{"formula": "rhombohedral AlB4P3As2", "sg": "R3m", "case": "P = 3 GPa", "xc": "PET-OMAD-S (machine-learned potential)", "frequency of the lowest Γ-point optical mode (negative values denote imaginary frequencies) [cm⁻¹]": 80.58}